Calculated properties

Within TM, W2SO5 (P4mm) (+3.6% shear strain between [001] and [110]) (remark: doubtful: it relaxed to a cell whose proportions differ from the given one's by over 8%) is found to have a ΔE vs. the undeformed cell of 0.072 meV atom⁻¹ and a shear stress σs of 0.225 GPa.